Computed values

r2SCAN gives Sr3RhIn3Sn2 (space group P-62m) a ⟨q_Bader⟩(Sr) of 1.32 e, a ⟨q_Bader⟩(Rh) of -1.15 e, a ⟨q_Bader⟩(In) of -0.12 e and a ⟨q_Bader⟩(Sn) of -1.24 e. r2SCAN predicts that YNi4In (space group F-43m) has an absorption cross section per unit volume of a small sphere in water from 400 to 700 nm of 21 μm²/μm³ and an absorption cross section per unit volume of a small sphere in water from 700 to 1350 nm of 4.3 μm²/μm³. r2SCAN predicts that YPtAl2 (space group Cmcm) has an ε_1 at 633 nm of -1.4 and an imaginary part of the dielectric constant at a wavelength of 633 nm of 25. r2SCAN shifted to the HSE06 gap gives LaVN3 (space group P1) a calculated absorption edge offset above E_g of 0.20 eV, a photon energy hν at the 10 per micron onset of direct absorption of 2.37 eV, an α_direct at λ = 589 nm of 0.00 per μm and an ideal PCE at 0.5 μm absorber thickness (direct transitions only) of 15.7 %. r2SCAN gives Ni2PtSe4 (space group Fd-3m) an ε_1 at 633 nm of -6.5 and an imaginary part of the dielectric constant at a wavelength of 633 nm of 19. r2SCAN gives Ti3VRh2 (space group Cmmm) a net spin moment of 0.00 μ_B/atom. r2SCAN+rVV10 gives C4H2N2O2STl2 (space group P21/c) a conduction-band effective mass of 0.93 m0. r2SCAN gives Sc6AuBi2 (space group P-62m) a ΔE_f of -0.65 eV per atom. r2SCAN gives BaAu6Al (space group R-3m) a R at λ = 450 nm of 55 %, a R at λ = 550 nm of 63 %, a R at λ = 633 nm of 61 % and a R at λ = 650 nm of 61 %. r2SCAN predicts that ZrPd8Ga2 (space group C2/m) has a d_NN(Pd–Ga) of 2.48 Å and a d_NN(Zr–Pd) of 2.68 Å. r2SCAN gives Cu2ZnF8 (space group P21/c) a d_NN(Cu–F) of 1.75 Å and a d_NN(Zn–F) of 1.98 Å. r2SCAN gives HfPt2Ag (space group I4/mmm) a ⟨q_Bader⟩(Hf) of 1.93 e, a ⟨q_Bader⟩(Pt) of -0.91 e and a ⟨q_Bader⟩(Ag) of -0.11 e. r2SCAN predicts that CeAu2Cd (space group Fm-3m) has a CIE 1976 lightness of 77, a color coordinate a* of -3, a b* value of 11 and a CIELAB chroma of 11. r2SCAN gives ZrNiAl3 (space group Pnma) a DOS at the Fermi level of 0.41 per eV per atom. r2SCAN predicts that La2Cu4AlGe3 (space group P-4m2) has an unscreened Drude plasma frequency ħω_p of 4.49 eV, a lowest principal unscreened plasma frequency of 3.53 eV, a lowest plasmon energy ħω_pl of 14.64 eV, a solar absorptance α_s (opaque) of 44 %, a visible transmittance T_vis at a film thickness of 10 nm of 26 % and a spectral width of the hyperbolic regime of 0.00 eV. r2SCAN+rVV10 predicts that Li3Ce3PuSe8 (space group R-3m) has a net spin moment of 0.47 μ_B/atom. r2SCAN+rVV10 predicts that C6H14Cl4N4 (space group Pnnm) has a C11 of 37.0 GPa, a C12 of 23.2 GPa, a C13 of 7.9 GPa, a C22 of 45.5 GPa, a C23 of 21.4 GPa and a C33 of 51.3 GPa. r2SCAN+rVV10 shifted to the HSE06 gap gives Cs2RbNpCl6 (space group P21/c) a photon energy hν at the 1 per micron onset of direct absorption of 4.93 eV, a calculated absorption edge offset above E_g of 1.11 eV, a photon energy hν at the 10 per micron onset of direct absorption of 5.16 eV, an α_direct at λ = 589 nm of 0.00 per μm and an ideal PCE at 0.5 μm absorber thickness (direct transitions only) of 0.0 %. r2SCAN gives Mg2ScO2(BO3) (space group Pbam) an energy above the convex hull of 1 meV/atom, an E_coh per atom of 6.26 eV per atom and a mass density of 3.40 g/cc. r2SCAN gives Ca2NbN3 (space group C2/c) a B/G ratio of 1.36, a longitudinal sound velocity v_L of 7.44 km/s, a transverse sound velocity of 4.53 km/s, a Debye sound velocity v_D of 5.01 km/s, a Debye characteristic temperature of 623 K and a minimum lattice contribution to the thermal conductivity of 1.6 W/m·K. r2SCAN predicts that K3(HF)2(HSO4)(SO4) (space group C2) has a B/G ratio of 2.13, a longitudinal sound velocity v_L of 4.04 km/s, a transverse sound velocity of 2.17 km/s, a Debye sound velocity v_D of 2.42 km/s, a Debye characteristic temperature of 303 K and a minimum lattice contribution to the thermal conductivity of 0.82 W/m·K. r2SCAN gives BaYAuSi3 (space group Fmmm) an ε″ (interband, 3 eV) of 12 and an ε″ (interband, 5 eV) of 8.2. r2SCAN gives CuAl (space group P-6m2) a modulus of elasticity in shear of 61.3 GPa, a Young's modulus (Y) of 158 GPa, a Poisson's ratio σ of 0.29, a mass density of 5.66 g/cc, a bulk modulus of 125 GPa and an A_U of 0.20. When CuAl (body-centred orthorhombic) is measured, the Young's modulus is 138 GPa. When CuAl (body-centered orthorhombic) is measured, the density is 5.13 g/cm³. r2SCAN gives Nb5Mo4 (space group I4/mmm) a Nb 4d electron count per atom (filled states) of 4.2, a barycentre of the filled part of the Nb 4d band referenced to the Fermi energy of -1.99 eV, a Mo 4d electron count per atom (filled states) of 5.2 and a barycentre of the filled part of the Mo 4d band referenced to the Fermi energy of -2.10 eV. r2SCAN predicts that ZrNbFe4 (space group F-43m) has a distance between nearest iron atoms of 2.47 Å, a d_NN(Nb–Fe) of 2.90 Å and a d_NN(Zr–Fe) of 2.90 Å. r2SCAN predicts that LaCo2P2 (space group P4/nmm) has a mean interband ε″ (800–2500 nm) of 25. HSE06 predicts that PaOTeI (space group R3m) has a calculated band-gap energy of 0.77 eV. r2SCAN predicts that HfZrNb4 (space group F-43m) has an absolute value of the spin moment μ_S at the Zr site (SOC included) of 0.19 μ_B and a total spin mag. moment incl. SO coupling of 0.90 μB per formula unit. r2SCAN+rVV10 predicts that RbBiS2 (space group R-3m) has a mean energy of the filled sulfur 3p states measured from the valence band edge of -1.60 eV. r2SCAN gives Pu2Rh3As (space group R-3m) a N(E_F) with SOC of 0.81 per eV per atom. r2SCAN+rVV10 predicts that RbAgCu2I4 (space group I222) has an energy above the convex hull of 71 meV/atom, an E_coh per atom of 2.79 eV per atom, a mass density of 4.93 g/cc and a SOC-corrected formation energy of -0.514 eV per atom. r2SCAN+rVV10 gives AgTe2Cl (space group P21/c) an Ag 4d electron count per atom (filled states) of 9.9, a mean energy of the filled silver 4d states measured from the valence band edge of -3.14 eV, a Te 5s electron count per atom (filled states) of 1.9, a mean energy of the filled tellurium 5s states measured from the valence band edge of -11.13 eV, a Te 5p electron count per atom (filled states) of 4.0 and a mean energy of the filled tellurium 5p states measured from the valence band edge of -2.84 eV.